Calculated properties

low-density a-InGaZnO₄ (ρ = 5.53 g/cm³), O atom (bonded to 2 In and 1 Zn; to 3 In and 1 Zn without the defect; 3.89 Å from the defect) at an O vacancy (charge +2; the missing O was bonded to 2 In, 1 Ga and 1 Zn; nearest metals Ga at 2.0 Å, Zn at 2.0 Å, In at 2.2 Å, In at 2.7 Å and In at 2.8 Å); DFT-r2SCAN (remark: such values missed their lab check; a learned potential made the glass; the sign means little, as η is near 1); ¹⁷O NMR quadrupolar coupling parameter C_Q -3.44 MHz; asymmetry parameter of the nuclear quadrupole interaction 0.94
amorphous SiO₂ surface with an OH density of 4.1 nm⁻², reaction O-H* + HfCp(NMe2)3 → O-Hf(C5H5)(NMe2)2* + HNMe2 (HfCp(NMe2)3 = (cyclopentadienyl)tris(dimethylamido)hafnium) at a full inhibitor layer of trimethoxy(propyl)silane (bound by Si(nPr)(OMe)3 + H* → SiC5H13O2* + CH4O; 2.8 per nm²), less one molecule per cell,, in-plane cell area 1.45 nm², pressure of the gas 10 Pa; transition-state theory on ωB97M-V//r²SCAN+rVV10 (remark: not checked against measurements; from a constrained structure, not a true saddle; one patch of a glass that a learned potential made; the slab has a lower form; the top may be a constrained point on the way into the layer; with estimated vibrations); common logarithm of the net per-site reaction rate in s⁻¹ at 150 °C, competition from other reactions ignored -5.5; common logarithm of the net per-site reaction rate in s⁻¹ at 250 °C, competition from other reactions ignored -5.4; common logarithm of the net per-site reaction rate in s⁻¹ at 350 °C, competition from other reactions ignored -5.3